Calculated properties

With r²SCAN, we obtain for the (100) surface of CuCo4Se8 (F-43m) (no spin) a surface energy of 0.44 J/m². With r²SCAN, we obtain for a (10-10)-oriented Zn3Ag2Ba surface (P6/mmm) a surface energy of 0.63 J/m². Calculations on a (11-20)-oriented ScAsO3 surface (R3m) with r²SCAN yield a surface energy of 1.05 J/m². With r2SCAN+rVV10, we obtain for a (101)-oriented Tm2S3 surface (Pnma) a surface energy of 0.65 J/m². With r2SCAN+rVV10, we obtain for a (111)-oriented Ag5SbS4 surface (Cc) a surface energy of 0.50 J/m². With r²SCAN, we obtain for the (100) surface of Er2Be2SiO7 (P-421m) a surface energy of 1.45 J/m². With r2SCAN+rVV10, we obtain for a (0001)-oriented PbSb2Te4 surface (R-3m) a surface energy of 0.16 J/m². With r²SCAN, we obtain for a (110)-oriented LaCa2KF8 surface (I4/mmm) a surface energy of 0.54 J/m².